With HSE06, we obtain for the complex formed by substitutional W on the Hf site and substitutional C on the O site in monoclinic hafnia (charge -2, spin 1, on the O site with 4 Hf at a mean 2.20 Å, about C1 symmetry, nucleus: Hf with 7 O at 2.03 to 2.27 Å, 3.92 Å from the atom with the most spin) (remark: hardly checked against measurements for such a metal; the isotropic part lacks core polarization) a principal component of A(¹⁷⁷Hf) with the smallest absolute value of 6.22 MHz, a hafnium-177 hyperfine interaction tensor eigenvalue with the middle absolute value of 6.61 MHz and a ¹⁷⁷Hf HFC principal value Aii (greatest in magnitude) of 6.95 MHz.